DFT results

At the DFT (r2SCAN) level, Co1 Pt1 Rh1 in I4mm shows an EFG tensor eigenvalue Vzz for Pt of 5.89 ×10²¹ V/m² and a Pt-site field-gradient asymmetry parameter of 0.00. At the DFT (r2SCAN) level, Au1 La2 Rh1 in R-3m shows an EFG tensor eigenvalue Vzz for Au of 0.89 ×10²¹ V/m², an Au-site field-gradient asymmetry parameter of 0.00, an absolute value of eQV_zz/h at the gold nucleus of 11.7 MHz and a frequency of the uppermost Au NQR line of 5.86 MHz. According to DFT (r2SCAN), Au1 Pt3 Zn8 in I4/mmm has an EFG tensor eigenvalue Vzz for Au of -0.98 ×10²¹ V/m², an Au-site field-gradient asymmetry parameter of 0.00, an absolute value of eQV_zz/h at the gold nucleus of 13.0 MHz and a frequency of the uppermost Au NQR line of 6.48 MHz. According to DFT (r2SCAN), La3RhIr2Sn3 in P-62m has an EFG tensor eigenvalue Vzz for Rh of 0.92 ×10²¹ V/m². According to r2SCAN+rVV10, C12H8Cl2N2O2Os in Pc has an EFG tensor eigenvalue Vzz for Os of 36.6 ×10²¹ V/m², an Os-site field-gradient asymmetry parameter of 0.07, an absolute value of eQV_zz/h at the osmium nucleus of 762 MHz and a frequency of the uppermost Os NQR line of 381 MHz. At the DFT (r2SCAN) level, Ag5 Au1 in Amm2 shows an EFG tensor eigenvalue Vzz for Au of -5.41 ×10²¹ V/m², an Au-site field-gradient asymmetry parameter of 0.10, an absolute value of eQV_zz/h at the gold nucleus of 71.6 MHz and a frequency of the uppermost Au NQR line of 35.8 MHz. At the r2SCAN+rVV10 level, Au1 Fr5 H4 in Immm shows an EFG tensor eigenvalue Vzz for Au of 2.24 ×10²¹ V/m², an Au-site field-gradient asymmetry parameter of 0.20, an absolute value of eQV_zz/h at the gold nucleus of 29.6 MHz and a frequency of the uppermost Au NQR line of 14.9 MHz. At the DFT (r2SCAN) level, Au1 Mg4 Pt3 in R-3m shows an EFG tensor eigenvalue Vzz for Au of 0.86 ×10²¹ V/m², an Au-site field-gradient asymmetry parameter of 0.00, an absolute value of eQV_zz/h at the gold nucleus of 11.4 MHz and a frequency of the uppermost Au NQR line of 5.70 MHz. According to r2SCAN+rVV10, Mg3HgSe4 in Pmn21 has an EFG tensor eigenvalue Vzz for Hg of 0.53 ×10²¹ V/m², a Hg-site field-gradient asymmetry parameter of 0.74, an absolute value of eQV_zz/h at the mercury nucleus of 4.99 MHz and a frequency of the uppermost Hg NQR line of 2.72 MHz. At the DFT (r2SCAN) level, Ir1 La1 P2 Rh1 in P4/nmm shows an EFG tensor eigenvalue Vzz for Ir of -2.13 ×10²¹ V/m², an Ir-site field-gradient asymmetry parameter of 0.00, an absolute value of eQV_zz/h at the iridium nucleus of 42.1 MHz and a frequency of the uppermost Ir NQR line of 21.1 MHz. At the DFT (r2SCAN) level, Hg1 K2 O6 Se2 in R-3m shows an EFG tensor eigenvalue Vzz for Hg of -8.64 ×10²¹ V/m² and a Hg-site field-gradient asymmetry parameter of 0.00. At the DFT (r2SCAN) level, Au1 Zn13 in C2/m shows an EFG tensor eigenvalue Vzz for Au of -3.46 ×10²¹ V/m², an Au-site field-gradient asymmetry parameter of 0.30, an absolute value of eQV_zz/h at the gold nucleus of 45.7 MHz and a frequency of the uppermost Au NQR line of 23.2 MHz. At the DFT (r2SCAN) level, Au1 Be3 Rh2 in P4/mmm shows an EFG tensor eigenvalue Vzz for Au of -21.3 ×10²¹ V/m², an Au-site field-gradient asymmetry parameter of 0.00, an absolute value of eQV_zz/h at the gold nucleus of 281 MHz and a frequency of the uppermost Au NQR line of 141 MHz. According to DFT (r2SCAN), Ca3 Ni1 Pd6 Pt2 in R-3m has an EFG tensor eigenvalue Vzz for Ni of -0.33 ×10²¹ V/m², a Ni-site field-gradient asymmetry parameter of 0.00, an absolute value of eQV_zz/h at the nickel nucleus of 1.29 MHz and a frequency of the uppermost Ni NQR line of 0.647 MHz. At the DFT (r2SCAN) level, Ni2Cu8Au in C2/m shows an EFG tensor eigenvalue Vzz for Au of 2.77 ×10²¹ V/m² and an Au-site field-gradient asymmetry parameter of 0.89. According to DFT (r2SCAN), IrZn in P-6m2 has an EFG tensor eigenvalue Vzz for Ir of 2.20 ×10²¹ V/m², an Ir-site field-gradient asymmetry parameter of 0.00, an absolute value of eQV_zz/h at the iridium nucleus of 43.5 MHz and a frequency of the uppermost Ir NQR line of 21.7 MHz. According to DFT (r2SCAN), Pt3AuB in C2/m has an EFG tensor eigenvalue Vzz for Au of 11.8 ×10²¹ V/m², an Au-site field-gradient asymmetry parameter of 0.39, an absolute value of eQV_zz/h at the gold nucleus of 156 MHz, a frequency of the uppermost Au NQR line of 80.2 MHz and an EFG tensor eigenvalue Vzz for B of -0.36 ×10²¹ V/m². At the DFT (r2SCAN) level, Ga2 Pt2 Sc1 Zn1 in P-3m1 shows an EFG tensor eigenvalue Vzz for Pt of 22.3 ×10²¹ V/m² and a Pt-site field-gradient asymmetry parameter of 0.00. According to DFT (r2SCAN), Mg2IrAl in P63/mmc has an EFG tensor eigenvalue Vzz for Ir of -8.74 ×10²¹ V/m² and an Ir-site field-gradient asymmetry parameter of 0.00. At the DFT (r2SCAN) level, Ir2 Rh1 Ti1 in P4/mmm shows an EFG tensor eigenvalue Vzz for Ir of -5.33 ×10²¹ V/m², an Ir-site field-gradient asymmetry parameter of 0.63, an absolute value of eQV_zz/h at the iridium nucleus of 105 MHz and a frequency of the uppermost Ir NQR line of 56.0 MHz. At the DFT (r2SCAN) level, Ba2 Pt1 Rh3 Sb4 in P-4m2 shows an EFG tensor eigenvalue Vzz for Pt of 7.17 ×10²¹ V/m² and a Pt-site field-gradient asymmetry parameter of 0.00. According to r2SCAN+rVV10, Cs2 Hg2 I6 Sr1 in C2/m has an EFG tensor eigenvalue Vzz for Hg of -24.1 ×10²¹ V/m², a Hg-site field-gradient asymmetry parameter of 0.31, an absolute value of eQV_zz/h at the mercury nucleus of 226 MHz and a frequency of the uppermost Hg NQR line of 115 MHz. At the DFT (r2SCAN) level, La1 Pt4 Sr1 in F-43m shows an EFG tensor eigenvalue Vzz for Pt of -24.5 ×10²¹ V/m² and a Pt-site field-gradient asymmetry parameter of 0.00. At the r2SCAN+rVV10 level, Cl8 O1 Os2 in C2/m shows an EFG tensor eigenvalue Vzz for Os of 17.3 ×10²¹ V/m², an Os-site field-gradient asymmetry parameter of 0.88, an absolute value of eQV_zz/h at the osmium nucleus of 360 MHz and a frequency of the uppermost Os NQR line of 202 MHz.